Simulation summary

Calculations on Sc$_{3}$InBi$_{2}$O$_{4}$ (space group #38) with LDA (remark: doubtful: the cell and its end members may not have kept one structure) yield an energy of mixing ΔE$_{mix}$ (reference states: Sc$_{2}$BiO$_{2}$ and In$_{2}$BiO$_{2}$, both in space group I4/mmm) of -5.525 meV per atom.
With LDA, we obtain for ScInBiO2 (space group I4mm) (remark: doubtful: the cell and its end members may not have kept one structure) an energy of mixing ΔE$_{mix}$ (reference states: Sc$_{2}$BiO$_{2}$ and In$_{2}$BiO$_{2}$, both in space group I4/mmm) of 10.07 meV per atom.